DFT results

Q: What does PBEsol give for ScInAl2N4 in P2/m ([001]–[010] shear strain: +3.6%)?
A: The mean distance to the nearest neighbour is 2.099 Å, the shortest distance from In to its first shell of neighbours is 2.240 Å and the longest distance from In to its first shell of neighbours is 2.294 Å.

Task: estimate the r²SCAN result for pyrite-type PtSb2 in Pa-3 (+3% biaxial strain in the (001) plane, other dimensions held).
Answer: mean distance to the nearest neighbour 2.729 Å, shortest distance from Pt to its first shell of neighbours 2.729 Å and longest distance from Pt to its first shell of neighbours 2.765 Å